DFT results

Calculations on a Ba_{Au}× center in Ba-Au-Ag compound Ba5AuAg4 (P4/mmm, #123) (vs. pure elements, 40 atoms/cell) with r2SCAN+SOC (remark: doubtful: it includes the strain energy of another functional's geometry) yield a formation energy of 2.51 eV.